Compound; Case; Theory; Remark; Result
splitting of surface-bound SiCl₂ into adsorbed SiCl and one chlorine adatom on the silicon-terminated (111) face of C54-structure TiSi₂ precovered with 17.6 extra silicon atoms per square nanometer; surface cell area 1.36 nm²; r2SCAN+rVV10//rev-vdW-DF2; "the same calculation in rev-vdW-DF2 missed its lab check on clean surfaces' barriers; the surface itself rearranges; the layer rearranges into a lower form than its reference; the layer has a lower arrangement that the search missed; the search may have missed a lower arrangement of the layer"; activation energy (Ea) relative to the adsorbed reactant state 0.88 eV
gas-phase reaction YCp3(OH2) → YCp3 + H2O; -; a collision-limit estimate on ωB97M(2)//PBE0-D3(BJ); not checked against measurements; "maximum possible log10 k∞ at 200 °C, k∞ in s⁻¹ 10.6; maximum possible log10 k∞ at 300 °C, k∞ in s⁻¹ 11.5; maximum possible log10 k∞ at 400 °C, k∞ in s⁻¹ 12.1"